Calculated properties

| crystal | space group | theory | number of 5p electrons per iodine atom in filled states | occupied I 5p band centre relative to the VBM [eV] |
|---|---|---|---|---|
| Cs2Ag2BaI6 | C2/m | r2SCAN+rVV10 | 5.7 | -1.44 |